DFT results

r²SCAN+D3(BJ) run on MoV2S6 [C2/m] finished: cell length a = 15.02 Å, b lattice parameter = 3.184 Å, length of lattice vector c = 7.049 Å, ρ = 4.099 g/cm3, mean distance to the closest neighbouring atom = 2.306 Å, β angle of the conventional unit cell = 110.3 °
DFT-r2SCAN run on NiWO4 [P2/c], Se substituting for O (next to 1 Ni and 2 W), 1 in 16 (remark: not the ground state) finished: cell length a = 4.804 Å, b lattice parameter = 5.799 Å, length of lattice vector c = 5.034 Å, average distance from the dopant site to its 3 nearest neighbors = 2.482 Å, change in average atomic volume = 9.218 %
DFT-HSE06 run on ZrO2 (zirconium dioxide) [Pca21], point defect Ag(Zr), site fraction 1/8 finished: cell length a = 5.269 Å, b lattice parameter = 5.058 Å, length of lattice vector c = 5.109 Å, average distance from the dopant site to its 7 nearest neighbors = 2.304 Å, change in average atomic volume = 0.386 %
DFT-r2SCAN run on ordered Mg0.25Cd0.75Te [Pm], vanadium on the cadmium site (site 3 of 3), site fraction 1/12 finished: cell length a = 7.519 Å, b lattice parameter = 4.653 Å, length of lattice vector c = 7.933 Å, average distance from the dopant site to its 4 nearest neighbors = 2.759 Å, change in average atomic volume = -0.603 %
DFT-r2SCAN run on Rh5Ru4 [I4/mmm], point defect Fe(Rh) (next to 8 Rh and 4 Ru), site fraction 1/15 finished: cell length a = 8.048 Å, length of lattice vector c = 3.782 Å, average distance from the dopant site to its 12 nearest neighbors = 2.700 Å, change in average atomic volume = -0.174 %
r²SCAN+rVV10 run on 2H-tungsten telluride [P63/mmc], point defect As(W), site fraction 1/8 finished: cell length a = 3.590 Å, length of lattice vector c = 14.19 Å, average distance from the dopant site to its 6 nearest neighbors = 2.745 Å, change in average atomic volume = 2.685 %
DFT-r2SCAN run on Ni5CoMn2 [P4/mmm], point defect Fe(Mn) (next to 12 Ni), site fraction 1/8 finished: cell length a = 3.575 Å, length of lattice vector c = 7.032 Å, average distance from the dopant site to its 12 nearest neighbors = 2.493 Å, change in average atomic volume = -0.523 %
DFT-r2SCAN run on Ni2NbSi2 [I4/mmm], point defect Co(Ni), site fraction 1/10 finished: cell length a = 3.585 Å, length of lattice vector c = 9.929 Å, average distance from the dopant site to its 4 nearest neighbors = 2.234 Å, change in average atomic volume = 0.019 %
DFT-r2SCAN run on Mg6PtIn2 [P31m], Cd substituting for In, 1 in 12 finished: cell length a = 8.025 Å, length of lattice vector c = 3.391 Å, average distance from the dopant site to its 11 nearest neighbors = 3.103 Å, change in average atomic volume = -0.420 %
DFT-r2SCAN run on CaSr5O6 [C2/m], point defect Y(Sr) (site 2 of 3), with 5% yttrium finished: cell length a = 6.230 Å, b lattice parameter = 10.79 Å, length of lattice vector c = 6.217 Å, average distance from the dopant site to its 6 nearest neighbors = 2.352 Å, change in average atomic volume = -1.039 %
DFT-r2SCAN run on VTiNb2O8 [Imm2], point defect S(O) (site 1 of 4), site fraction 1/24 finished: cell length a = 6.878 Å, b lattice parameter = 6.637 Å, length of lattice vector c = 6.073 Å, average distance from the dopant site to its 3 nearest neighbors = 2.306 Å, change in average atomic volume = 3.612 %
DFT-r2SCAN run on InNiRh2C [P4/mmm] finished: cell length a = 4.073 Å, length of lattice vector c = 3.888 Å, ρ = 10.07 g/cm3, mean distance to the closest neighbouring atom = 2.155 Å, avg. distance from C to its 6 NNs = 2.006 Å
DFT-PBEsol run on Gd5Se2O10Br3 [C2/m], point defect In(Se), site fraction 1/4 finished: cell length a = 12.24 Å, b lattice parameter = 5.473 Å, length of lattice vector c = 10.29 Å, average distance from the dopant site to its 3 nearest neighbors = 2.114 Å, change in average atomic volume = 2.369 %
DFT-r2SCAN run on GaIn2Te3 [I4/mmm] finished: cell length a = 4.361 Å, length of lattice vector c = 18.15 Å, ρ = 6.564 g/cm3, mean distance to the closest neighbouring atom = 3.002 Å, shortest interatomic distance = 3.001 Å
DFT-r2SCAN run on Cd2HgSeTe2 [Cmc21] finished: cell length a = 13.62 Å, b lattice parameter = 7.855 Å, length of lattice vector c = 7.444 Å
DFT-r2SCAN run on moncheite (platinum ditelluride), point defect Sn(Te), with 8.33% tin finished: cell length a = 4.058 Å, length of lattice vector c = 5.364 Å, average distance from the dopant site to its 3 nearest neighbors = 2.720 Å, change in average atomic volume = -2.133 %
DFT-HSE06 run on fergusonite LuNbO4 [C2/c], Mn substituting for Nb, 25% Mn finished: cell length a = 7.333 Å, b lattice parameter = 10.92 Å, length of lattice vector c = 5.155 Å, average distance from the dopant site to its 4 nearest neighbors = 1.700 Å, change in average atomic volume = -0.621 %
DFT-r2SCAN run on BiY2O2 [I4/mmm], point defect In(Bi), with 11.1% indium finished: cell length a = 3.859 Å, length of lattice vector c = 13.59 Å, average distance from the dopant site to its 20 nearest neighbors = 3.757 Å, change in average atomic volume = 0.252 %
DFT-r2SCAN run on Ag3RbBr6 [P1], point defect Cl(Br) (site 2 of 6), with 16.7% chlorine finished: cell length a = 7.259 Å, b lattice parameter = 7.207 Å, length of lattice vector c = 7.361 Å, average distance from the dopant site to its 2 nearest neighbors = 2.592 Å, change in average atomic volume = -2.957 %
DFT-PBEsol run on WTa2, slab cut parallel to the (001) plane, thickness t ≈ 10 Å finished: cell length a = 3.222 Å, mean distance to the closest neighbouring atom = 2.718 Å, thickness t measured between outermost atomic centres = 7.838 Å
DFT-r2SCAN run on La2AsTe [R3m], point defect Br(Te), site fraction 1/13 finished: cell length a = 4.371 Å, length of lattice vector c = 23.30 Å, average distance from the dopant site to its 6 nearest neighbors = 3.376 Å, change in average atomic volume = -0.326 %
DFT-r2SCAN run on AlGa5InAs7 [R3m] finished: cell length a = 4.052 Å, length of lattice vector c = 69.58 Å
DFT-PBEsol run on AgAuScY, slab cut parallel to the (110) plane, thickness t ≈ 10 Å finished: cell length a = 4.886 Å, b lattice parameter = 6.983 Å, mean distance to the closest neighbouring atom = 2.833 Å, thickness t measured between outermost atomic centres = 7.557 Å
DFT-r2SCAN run on Al2NiLu [Cmcm] finished: cell length a = 4.013 Å, b lattice parameter = 9.842 Å, length of lattice vector c = 6.780 Å, ρ = 7.134 g/cm3, mean distance to the closest neighbouring atom = 2.510 Å, shortest interatomic distance = 2.437 Å
DFT-PBEsol run on SiGe8C [Cm] finished: cell length a = 6.700 Å, b lattice parameter = 3.861 Å, length of lattice vector c = 15.99 Å, ρ = 5.037 g/cm3, mean distance to the closest neighbouring atom = 2.307 Å, avg. distance from Si to its 4 NNs = 2.384 Å
DFT-r2SCAN run on GaIn2Rh4Ti [P4/mmm] finished: cell length a = 4.309 Å, length of lattice vector c = 6.610 Å, ρ = 10.27 g/cm3, mean distance to the closest neighbouring atom = 2.710 Å, avg. distance from In to its 8 NNs = 2.715 Å
DFT-r2SCAN run on Bi2AgO3F [P21/m], point defect Pb(Ag), site fraction 1/4 finished: cell length a = 7.800 Å, b lattice parameter = 3.581 Å, length of lattice vector c = 8.445 Å, average distance from the dopant site to its 2 nearest neighbors = 2.417 Å, change in average atomic volume = 0.822 %
DFT-HSE06 run on Lu2MoO6 [I-42m], Zr substituting for Lu, 1 in 8 finished: cell length a = 3.991 Å, length of lattice vector c = 15.13 Å, average distance from the dopant site to its 6 nearest neighbors = 2.124 Å, change in average atomic volume = -1.457 %
DFT-r2SCAN run on MgO (magnesia) [Fm-3m], point defect Ga(Mg), with 12.5% gallium finished: cell length a = 4.254 Å, average distance from the dopant site to its 6 nearest neighbors = 2.181 Å, change in average atomic volume = 4.293 %
DFT-r2SCAN run on Ga8Cu4Y [C2/m], point defect Au(Cu), site fraction 1/8 finished: cell length a = 10.29 Å, b lattice parameter = 8.745 Å, length of lattice vector c = 5.275 Å, average distance from the dopant site to its 10 nearest neighbors = 2.719 Å, change in average atomic volume = 2.309 %
DFT-r2SCAN run on ZnLaMg [P31m] finished: cell length a = 7.459 Å, length of lattice vector c = 4.715 Å
DFT-r2SCAN run on AlB2-type chromium diboride, point defect Ga(Cr), site fraction 1/8 finished: cell length a = 2.981 Å, length of lattice vector c = 3.119 Å, average distance from the dopant site to its 12 nearest neighbors = 2.350 Å, change in average atomic volume = 2.169 %